DFT results

[RPBE] one Bi adatom at the A step of Ni(111), the step with a square microfacet: shortest distance to an Ni atom at the bottom of the step = 2.68 Å, qB at the foot of the step = 0.27 e, absolute Hirshfeld spin moment at the foot of the step = 0.02 Bohr magnetons